Simulation summary

ordered InAs0.4Sb0.6 (space group Imm2, no. 44)
functional: PET-OMAD-S (machine-learned potential)
remark: without LO-TO splitting
maximum zone-center phonon frequency (no LO-TO splitting): 210 cm⁻¹

ordered Ga0.5Al0.5SbS3 (space group R3m, no. 160)
functional: r2SCAN+D3(BJ)
remark: without LO-TO splitting
maximum zone-center phonon frequency (no LO-TO splitting): 394 cm⁻¹

Tl2Ga3P3S3 (space group Pm, no. 6)
functional: HSE06
remark: without LO-TO splitting
maximum zone-center phonon frequency (no LO-TO splitting): 399 cm⁻¹

GaAuBi2 (space group R3m, no. 160)
functional: PBEsol
remark: without LO-TO splitting
maximum zone-center phonon frequency (no LO-TO splitting): 167 cm⁻¹

SrTiPt2Ga (space group I-4m2, no. 119), -1.5% biaxial strain in the (001) plane
functional: r2SCAN
remark: without LO-TO splitting
maximum zone-center phonon frequency (no LO-TO splitting): 249 cm⁻¹

ordered Zr0.5Ti1.5N (space group Imma, no. 74), at 8 GPa
functional: PET-OMat-S (machine-learned potential)
remark: without LO-TO splitting
maximum zone-center phonon frequency (no LO-TO splitting): 639 cm⁻¹

PN2Cl5 (space group P1)
functional: PET-MAD-S 1.6+D3(BJ) (machine-learned potential)
remark: without LO-TO splitting
maximum zone-center phonon frequency (no LO-TO splitting): 2441 cm⁻¹

PdPt (space group R-3m, no. 166)
functional: PBEsol
remark: without LO-TO splitting
maximum zone-center phonon frequency (no LO-TO splitting): 223 cm⁻¹